crystal	symmetry	theory	bulk modulus [GPa]
Cr₃GeN	No. 113	r2SCAN	126
Sc2MgHf	R-3m	r2SCAN	61
PtIrYSi₂	No. 129	r2SCAN	184
LaYPt	P4/nmm	r2SCAN	65